At the r²SCAN + one-dimensional multiphonon theory with HSE06 coupling level, silver replacing zirconium in monoclinic zirconium(IV) oxide (net spin 1 μB at charge -2 and 0 μB at charge -3) (remark: the host also self-traps holes; from an extrapolated curve; other routes probably dominate; such values missed their lab check badly, and real capture can be far faster) shows a direct MPE hole capture cross section at 300 K (initial charge -3) of 3.2e-20 cm².

At the rev-vdW-DF2 level, N(CH3)2 transfer from adsorbed AlH2(N(CH3)2) to the Al-terminated NiAl(100) surface (leaving adsorbed AlH2) (remark: this method puts whole depositions too far uphill) shows a ΔE_r (each adsorbed species calculated separately) of 0.11 eV.

At the hybrid DFT (HSE06) level, a ruthenium interstitial in zirconium(IV) silicate [I41/amd] shows a nearest-neighbour Ru–O distance, charge state -2 of 2.04 Å.

According to rev-vdW-DF2, an isolated Al adatom on monolayer WSe2 under 3% biaxial tensile strain (remark: the same calculation in r2SCAN+rVV10 missed its lab check on metal adatoms) has an atomic adsorption energy with respect to the isolated atom (negative means binding) of -1.277 eV.

At the HSE06 on r²SCAN+rVV10 geometries level, monoclinic (P21/c) HfO2 with La on 6.25% of the cation sites and P on 6.25% of the cation sites (stress-free, one quasi-random Hf28La2P2O64 cell) (remark: not checked against measurements) shows a theoretical band gap (counting any defect levels) of 5.34 eV.

According to r²SCAN+rVV10, a free-standing (-111) film of 6 cation layers cut from monoclinic (P21/c) Hf0.5Zr0.5O2 (Hf and Zr in alternate planes, bare, doped with 2 Dy for Hf and 1 O vacancy per 44 Å² cell, dopants in the middle layers) (remark: not checked against measurements) has a solution energy per dysprosium atom from bixbyite Dy2O3, releasing monoclinic HfO2 of 0.728 eV per Dy and an unsigned change in vacuum-level step relative to the undoped film of 0.16 eV.

At the r²SCAN+rVV10 level, a shorted capacitor of monoclinic (P21/c) ZrO2 (001) between O-ended IrO2(100) electrodes (8 cation planes thick, clamped to the polar phase's lattice, twofold axis a along the polar phase's long axis, rutile IrO2 strained to fit the film, single domain, at the wider of its two interfaces) (remark: not checked against measurements; an electrode reconstructed; the film reconstructed here) shows a height of the first electrode layer above the film's outermost cations of 1.79 Å, a first-layer buckling of the electrode of 0.47 Å, an electrode Bader charge (half nearest the interface) of -1.23 e/nm², an average net Bader charge of the outermost O in the film of -1.16 e and a maximum vertical offset Δz of the film's O from its outermost cations (positive toward the electrode) of 1.17 Å.

At the G0W0@ωB97X-D3(BJ)//ωB97X-D3(BJ) level, gaseous AlH(NEtMe2) (name: (ethyldimethylamine)hydridoaluminium) (remark: not checked against measurements) shows a binding energy of occupied level 14, counted from the highest, with levels of like energy grouped of 22.1 eV, a binding energy of occupied level 15, counted from the highest, with levels of like energy grouped of 23.7 eV, a binding energy of occupied level 16, counted from the highest, with levels of like energy grouped of 24.9 eV and a binding energy of occupied level 17, counted from the highest, with levels of like energy grouped of 29.6 eV.

At the r²SCAN+rVV10 level, a ferroelectric Pca2_1 ZrO2(111) film sandwiched between Re(0001) electrodes under short-circuit conditions (6 cation planes thick, hcp Re strained to fit the film, abrupt single-domain model, polarization counted from cubic fluorite) (remark: not checked against measurements) shows an out-of-plane internal field E_int in the film (positive if parallel to the polarization) of -1.5 MV/cm.

At the TASK level, the oxygen-vacancy–hydrogen complex near the interface of o-Hf0.5Zr0.5O2(100) grown on a-SiO2 (1.9 Å into the amorphous SiO2 from interface 1) (remark: one site in one model; a metastable level in HSE06; the same calculation in HSE06 missed its lab check) shows an ε(0/-1) − E_VBM (orthorhombic Hf0.5Zr0.5O2) of 1.94 eV.

According to r²SCAN+rVV10, the reaction Sn* + 4 F* + 2 CH3SH(g) → Sn vacancy + SnF2(SCH3)2(g) + 2 HF(g) at a top Sn atom (originally bonded to 5 O and 1 F) on fluorinated rutile SnO2(110), with 9.3 F per nm² (1.29 nm² cell) (remark: this method missed its lab check on which materials etch; sensitive to the slab's thickness) has an overall reaction energy, normalized per atom removed of 5.43 eV.

According to DFT-PBEsol, Sc impurity at the coincidence interface of (111)-oriented Cu and (0001)-oriented Ru (one solute atom per 0.72 nm², matched at 13:12 surface cells, rotated by 16.1°, Ru strained by -2.7% and -2.7%) (remark: the same calculation in r2SCAN missed its lab check; an idealized interface, with no sites tried inside the Ru; the conductor would break within itself first) has a change in ideal work of separation per segregant atom, Rice-Wang thermodynamic model, segregant on the Ru fracture surface (negative if embrittling) of -0.38 eV.

At the r²SCAN ΔSCF level, C on O's site next to Mo on In's site in bixbyite In2O3 [Ia-3] (charge +1, on the In site with 6 O at 2.13 to 2.23 Å, atom: O with 1 Mo at 1.95 Å and 3 In at 2.26 to 2.38 Å, 2.0 Å from the defect) (remark: such values missed their lab check) shows an O 1s core-level shift relative to the perfect crystal of 0.77 eV, an O 1s initial-state CLS vs. defect-free bulk of 1.01 eV and a screening contribution to the O 1s binding-energy shift with respect to the pristine crystal of -0.24 eV.

According to r²SCAN on HSE06 geometries, N on O's site next to a vacancy of Y in cubic Y2O3 [Ia-3] (charge -1, spin 1/2, on the Y site with 6 O at a mean 2.28 Å, about C1 symmetry, nucleus: Y with 5 O at 2.14 to 2.29 Å, 3.48 Å from the atom with the most spin) (remark: this charge is never the stable one; the isotropic part lacks core polarization) has an A_iso(⁸⁹Y) of -0.45 MHz and an Y-89 axial HFCC b (A∥ = a_iso + 2b) of -0.34 MHz.

According to DFT (r2SCAN), a pair made of strontium replacing hafnium and nitrogen replacing oxygen in monoclinic hafnium(IV) oxide (charge +3, on the O site with 3 Hf at 2.04 to 2.14 Å) (remark: such values missed their lab check, which had only other elements) has an initial-state Hf 4f core-level shift ΔE_B with respect to the perfect crystal for the atom at 2.7 Å from the defect centre of 0.92 eV, an initial-state Hf 4f core-level shift ΔE_B with respect to the perfect crystal for the atom at 3.6 Å from the defect centre of 0.79 eV and an initial-state Hf 4f core-level shift ΔE_B with respect to the perfect crystal for the atom at 3.7 Å from the defect centre of 0.62 eV.

According to optB88-vdW//rev-vdW-DF2, H2 on Al/Sc-terminated Al3Sc(111) in the presence of preadsorbed iodine (6.0 × 10¹⁴ atoms/cm²) (1.16 nm² cell) (remark: the same calculation in rev-vdW-DF2 missed its lab check on clean surfaces; it binds differently on the clean surface) has a ΔΔE_ads vs. clean surface (positive = weaker binding) of 0.20 eV.

At the HSE06 on r²SCAN geometries level, Ni_In at the P-core Lomer edge dislocation in indium monophosphide [F-43m] (Burgers vector 1/2⟨110⟩, line along ⟨110⟩, glide plane (001), core structure: 5/7 ring, one defect per 16.7 Å of line) (remark: the same calculation in r2SCAN missed its lab check in Si; includes the potential of a charged line, which depends on the cell; the crystal between the cell's cores is strongly sheared) shows a defect–dislocation interaction energy at defect charge q = -1, with attraction counted as positive of 0.80 eV.

According to rev-vdW-DF2, the band of the O-C stretch of CH2 bonded to C and O (mixed with the C-C stretch of CH3 bonded to C; one mode per cell) at the reacting site after the step O-H* + SiMe3(OEt) → O-SiMe2(OEt)* + CH4 on α-cristobalite SiO2(101) with 4.9 single silanols per nm² (1.6 nm² cell) (remark: not checked against measurements; the product may have lower forms) has an absolute IR intensity A per cell (E-field perpendicular to the surface) of 57 km/mol.

According to LAK on r²SCAN geometries, an In atom (bonded to 5 O; to 6 O without the defect; 2.77 Å from the defect) at an O vacancy holding one H (charge +1; as H on metal; the missing O was bonded to 4 In; nearest metals In at 2.1 Å, In at 2.2 Å, In at 2.4 Å, In at 2.8 Å and Zn at 3.7 Å) in amorphous indium-zinc oxide (2:1 In:Zn) (remark: such values missed their lab check, which had only other elements; a learned potential made the glass; the structure isn't a minimum in HSE06) has a quadrupole coupling constant C_Q of ¹¹⁵In of -98 MHz.

At the ωB97M-V/SMD//B3LYP-D4 with no outer waters level, the aqueous equilibrium [Pb(C2H7NO)(H2O)4]²⁺ + C2H7NO ⇌ [Pb(C2H7NO)2(H2O)]²⁺ + 3 H2O (ligand, in any protonation state: ethanolamine) (remark: this method missed its lab check; the method's mean absolute error on like measurements is 9.3 log units) shows a decadic logarithm of the complexation constant at 25 °C of 5.1 and a standard Gibbs free energy of reaction at 25 °C of -29.4 kJ mol⁻¹.

At the optB86b-vdW on r²SCAN geometries level, gold replacing carbon in zirconium(IV) carbide [Fm-3m] (rich limits set by the pure elements or spontaneous vacancies, ignoring other compounds) (remark: not checked against measurements) shows a solution energy of Au under Zr-rich conditions, relative to bulk Au of 2.56 eV and a solution energy of Au under C-rich conditions, relative to bulk Au of 3.74 eV.

According to r²SCAN+rVV10, the band of the rock of CH3 bonded to Mo and Si (mixed with the rock of CH3 bonded to Si; the highest in wavenumber of 3 such; one mode per cell) at the reacting site after the step SiMe3(NMe2) → SiMe3* + NMe2* on bare molybdenum (110) substrate (1.1 nm² cell) (remark: the product may have lower forms) has a relative contribution of the named vibration to the band of 62 %.

At the HISS level, interstitial In atom in the vicinity of the a-Al2O3/a-InGaZn4O7 interface (4.6 Å into the amorphous Al2O3 from interface 1, bonded to 5 O at charge +3, bonded to 1 Al + 3 O at charge +1, Fermi level at the VBM of amorphous InGaZn4O7, against tetragonal In) (remark: one site in one model; a hybrid's energy for a metal is a doubtful reference; not checked against measurements) shows an E_form(q = +1) of -1.23 eV.

According to RPBE, copper monoiodide [F-43m] (in tension along [111], other stresses relaxed) (remark: not checked against measurements; the functionals may not fail in the same way) has an engineering tensile strain at peak stress of 8.1 %.